HSE06 with spin–orbit coupling run on sanbornite (barium disilicate), free carriers (electrons) finished: Seebeck coefficient (1e+18 cm⁻³ doping, 900 K) = -539 μV/K, Seebeck coefficient (1e+19 cm⁻³ doping, 900 K) = -342 μV/K, Seebeck coefficient (1e+20 cm⁻³ doping, 900 K) = -160 μV/K
HSE06 with spin–orbit coupling run on ordered Sr0.75Ca0.25Se (P4/mmm, #123), hole carriers finished: Seebeck coefficient (1e+18 cm⁻³ doping, 900 K) = 643 μV/K, Seebeck coefficient (1e+19 cm⁻³ doping, 900 K) = 445 μV/K, Seebeck coefficient (1e+20 cm⁻³ doping, 900 K) = 253 μV/K, Seebeck coefficient (1e+21 cm⁻³ doping, 900 K) = 104 μV/K